Simulation summary

Compound & Symmetry & Case & Method & Remark & Result \\
\hline
CsLi2Sb & Pmmn & (100) surface, 19.1 Å film & LDA & doubtful: it includes the strain energy of another functional's geometry & surface energy γ 0.57 J/m² \\
La$_{2}$PtAuZn$_{4}$ & Amm2 & neutral Au-site vacancy, 32-atom cell, chemical potentials of the pure elements & PET-MAD-S 1.6 (machine-learned potential) & - & defect formation enthalpy ΔH$_{f}$ 1.65 eV \\
CdSnO3 & Pnma & Bi substituting for Sn, 1 in 8 & HSE06 & - & substitutional energy 3.34 eV \\
NiSn$_{2}$ & Pnma & (100)-oriented surface, slab thickness = 10.1 Å & OFR2 & - & electronic density of states near the Fermi level (within about 0.2 eV) 0.628 states/eV per atom \\